Crystal  Symmetry  Functional  Result
monoclinic Na₃Ni₂RuO₆  C2/m  r2SCAN+U  bulk modulus K 122 GPa
hexagonal La₂RhSi₃  P6/mmm  r²SCAN  density of electronic states at ε_F 0.35 per eV per atom